Computed values

optPBE-vdW gives a sulfur substitutional on tellurium (S_{Te}) in Cu₂CdGeSe₃Te [Cm] (1 out of 4) (remark: doubtful: it includes the strain energy of another functional's geometry) a ΔE_sub of -0.64 eV.
PBEsol predicts that the (1 0 0) surface of MnAlSi [P4/nmm] (9.5 Å slab) has an average DOS within approximately ±0.2 eV of the Fermi level of 0.560 states/eV per atom, a spin polarization around the Fermi energy of -14.24 % and a largest on-site spin moment of 2.312 μ_B.
HSE06 gives a calcium substitutional on lanthanum (Ca_{La}) in LaAlB₂O₆ [R3̄] (1 out of 4) a calculated maximum bandgap in the neighbourhood of the Fermi energy of 6.939 eV, a calculated E_LUMO − E_HOMO of 0.000 eV, a net magnetic moment of the simulation cell (spin only) of 1 μ_B and a largest on-site spin moment of 0.069 μ_B.
r2SCAN predicts that La₃Li₃Bi₂Sb₂ [I4̄] has a volume of 26.2 Å3/atom.
PET-OMAD-S (machine-learned potential) gives V₂IrRh₅ [Amm2] a modulus of rigidity (Hill average) of 145.5 GPa, a VRH Young's modulus of 371.6 GPa, a maximum zone-centre vibrational frequency of the computational cell of 264.2 cm-1, a ν_VRH of 0.277, a polycrystalline P-wave velocity of 6.103 km/s and a transverse acoustic velocity vT in polycrystalline form of 3.388 km/s.
r2SCAN gives Fr₂Se [Fm3̄m] a formation energy per atom of -1.20 eV atom⁻¹.
r2SCAN gives the (010) surface of PtNi3Si4 [P21/m] (8.5 Å film) an E_vac − EF of 4.78 eV.
r²SCAN+D3(BJ) predicts that a neutral Pt vacancy (site 2 of 2) in Pt4Cu3 [R3] (28-atom cell, Cu-rich) (remark: doubtful: it includes the strain energy of another functional's geometry) has an energy of formation of 1.43 eV.
PET-OMat-S+D3(BJ) (machine-learned potential) predicts that an arsenic substitutional on selenium (As_{Se}) in MgAl₂Se₄ [I4̄] (1 out of 20) has a ΔE_sub of 2.17 eV.
r2SCAN predicts that Sc2TaBC [C2] has a formation energy per atom of -0.53 eV atom⁻¹.
PBEsol predicts that BaZn₃Ga₄ [P4/mmm] (remark: doubtful) has an average DOS within approximately ±0.4 eV of the Fermi level of 0.381 states/eV per atom.
PET-MAD-S 1.6 (machine-learned potential) gives the (1 0 0) surface of Pt₂Pd₄In [C2/m] (8.6 Å slab) a specific surface energy of 1.93 J/m2.
LDA predicts that Pt₂CoPdNi₄Si₄ [I4mm] has an average DOS within approximately ±0.4 eV of the Fermi level of 0.365 states/eV per atom and an E_mix (ref. PtPdNi₂Si₂ and PtCoNi₂Si₂, both P4mm) of -1.785 meV/atom.
MS1 predicts that a tungsten substitutional on niobium (W_{Nb}) (site 2 of 2) in HfNb₂Mo₃N₆ [P312] (1 out of 6) (remark: doubtful: it includes the strain energy of another functional's geometry) has a ΔE_sub of 1.86 eV.
PBEsol predicts that Lu₂MoO₆ [I4̄2m] (remark: doubtful) has a hole effective mass (harmonic mean over directions) of 2.079 m₀.
HSE06 predicts that a sheet of GeI2 [P63mc] (4 layers) has an electron effective mass m* of 0.22 m₀.